At the DFT (r2SCAN) level, Li2IrO4 [C2/m] shows a field gradient Vzz (Ir) of -9.54 ×10²¹ V/m² and a field gradient's asymmetry (Ir) of 0.68.

At the r2SCAN + SOC level, electron carriers in C4H2KN3O [P21/c, no. 14] (remark: The electrons are so heavy that they may hop rather than move in bands, which the calculation assumes) shows a highest power factor over relaxation time (300 K) of 5.6 ×10¹⁰ W/(m K² s), a highest power factor over relaxation time (600 K) of 5.1 ×10¹⁰ W/(m K² s) and a highest power factor over relaxation time (900 K) of 4.2 ×10¹⁰ W/(m K² s).